DFT results

r²SCAN predicts that orthorhombic Ca<sub>2</sub>Zn<sub>5</sub>Ge<sub>3</sub> (space group Ibam, No. 72) has a ΔE<sub>f</sub> of -0.39 eV atom⁻¹.
r²SCAN gives Ni6SnSi (space group P4/mmm) a Drude plasma energy ħΩ_p of 1.96 eV, an RMS Fermi velocity of 1.87 ×10⁵ m/s, a λ × ρ<sub>0</sub> of 29.0 ×10⁻¹⁶ Ω m², a minimum unscreened plasma frequency of 1.94 eV, a maximum plasma energy ħω_p of 2.01 eV and a figure of merit ρλ along the optimal transport axis of 25.6 ×10⁻¹⁶ Ω m².
r²SCAN gives orthorhombic La<sub>4</sub>CuSi<sub>3</sub> (space group Pmm2, No. 25) a B of 58.5 GPa.
r²SCAN gives hexagonal La<sub>2</sub>Co<sub>12</sub>Si<sub>7</sub> (space group P-6, No. 174) a maximum local spin magnetic moment μ<sub>spin</sub> within a sphere of 1.28 Bohr magnetons.